Compound & Theory & Separation work [J m-2] & Shortest interatomic distance across the interface [Å] & ΔΦ (RuO$_2$ relative to Zn) [eV] \\
\hline
RuO$_2$(101) [P4$_2$/mnm]/Zn(0001) [P6$_3$/mmc] interface & r²SCAN+rVV10 & 1.36 & 1.98 & 1.03 \\